{"formula": "O-vacancy defect close to the Al2O3-on-GaAs(001) interface (GaAs termination: Ga)", "case": "5.9 Å into the amorphous Al2O3 from interface 2, the lower cation-terminated (001) face of GaAs against Al2O3, at a site bonded to 3 Al", "xc": "r2SCAN meta-GGA", "remark": "one site in one model; shallow levels aren't counted; includes a wider rearrangement of the stack; a lower structure may be missing", "defect charge q stable over the whole GaAs bandgap [e]": 2}